Calculated properties

When a neutral N interstitial in YRh5SnP2 [P4/mmm] (36-atom cell) is calculated with PBEsol, the near-Fermi-level density of states (DOS, window half-width ≈ 0.4 eV) is 0.418 states/eV per atom.

When the point defect N_{i}^{×} in Al2In6N5P3 [Cm] (supercell of 32 atoms) is calculated with TASK, the near-Fermi-level density of states (DOS, window half-width ≈ 0.4 eV) is 0.097 states/eV per atom.

We ran optB88-vdW on Ni5GaSe8 [I-4m2] and found that its near-Fermi-level density of states (DOS, window half-width ≈ 0.4 eV) is 0.626 states/eV per atom.

When the point defect Nb_{Ta} in W3Ta2C5 [P-6m2] (Nb doping level: 25%) is calculated with r2SCAN, the near-Fermi-level density of states (DOS, window half-width ≈ 0.4 eV) is 0.403 states/eV per atom.